First-principles data

Task: estimate the DD-RSH-CAM with spin-orbit coupling result for Na2SrSe2 [P-3m1].
Answer: theoretical bandgap difference (lowest direct − fundamental, DD-RSH-CAM) 0.00 eV

Q: What does DD-RSH-CAM with spin-orbit coupling give for triclinic Rb2SbBrCl4 [P1]?
A: The theoretical bandgap difference (lowest direct − fundamental, DD-RSH-CAM) is 0.27 eV.

Q: What does DD-RSH-CAM give for cubic Mg2Si (dimagnesium silicide) [Fm-3m]?
A: The theoretical bandgap difference (lowest direct − fundamental, DD-RSH-CAM) is 1.87 eV.

Task: estimate the DD-RSH-CAM with spin-orbit coupling result for wurtzite-derived Zn2PN3.
Answer: theoretical bandgap difference (lowest direct − fundamental, DD-RSH-CAM) 0.87 eV

Task: estimate the DD-RSH-CAM result for orthorhombic LiBH4 (lithium tetrahydridoborate) [Pmn21].
Answer: theoretical bandgap difference (lowest direct − fundamental, DD-RSH-CAM) 0.40 eV

Q: What does DD-RSH-CAM with spin-orbit coupling give for B1 strontium monotelluride?
A: The theoretical bandgap difference (lowest direct − fundamental, DD-RSH-CAM) is 0.87 eV.

Q: What does DD-RSH-CAM with spin-orbit coupling give for monoclinic LiInS2 (lithium indium disulfide) [Cm]?
A: The theoretical bandgap difference (lowest direct − fundamental, DD-RSH-CAM) is 0.00 eV.

Task: estimate the DD-RSH-CAM with spin-orbit coupling result for CsAu3S2 [R-3m].
Answer: theoretical bandgap difference (lowest direct − fundamental, DD-RSH-CAM) 0.11 eV

Task: estimate the DD-RSH-CAM result for hexagonal Na2O2 (disodium peroxide) [P-62m].
Answer: theoretical bandgap difference (lowest direct − fundamental, DD-RSH-CAM) 0.46 eV

Q: What does DD-RSH-CAM with spin-orbit coupling give for CaIn2P2 [P63/mmc]?
A: The theoretical bandgap difference (lowest direct − fundamental, DD-RSH-CAM) is 0.18 eV.

Task: estimate the DD-RSH-CAM with spin-orbit coupling result for trigonal BiAu3I6 [P312].
Answer: theoretical bandgap difference (lowest direct − fundamental, DD-RSH-CAM) 0.03 eV

Q: What does DD-RSH-CAM with spin-orbit coupling give for vacancy-ordered double perovskite cesium hexachlorotellurate(IV) [Fm-3m]?
A: The theoretical bandgap difference (lowest direct − fundamental, DD-RSH-CAM) is 0.25 eV.

Q: What does DD-RSH-CAM with spin-orbit coupling give for trigonal BaGaSiH [P3m1]?
A: The theoretical bandgap difference (lowest direct − fundamental, DD-RSH-CAM) is 0.55 eV.

Task: estimate the DD-RSH-CAM with spin-orbit coupling result for orthorhombic Na3AlAs2 [Ibam].
Answer: theoretical bandgap difference (lowest direct − fundamental, DD-RSH-CAM) 0.06 eV

Task: estimate the DD-RSH-CAM with spin-orbit coupling result for rhombohedral Na5AuAs2 [R-3m].
Answer: theoretical bandgap difference (lowest direct − fundamental, DD-RSH-CAM) 0.61 eV

Task: estimate the DD-RSH-CAM with spin-orbit coupling result for rhombohedral Sr2PI [R-3m].
Answer: theoretical bandgap difference (lowest direct − fundamental, DD-RSH-CAM) 0.15 eV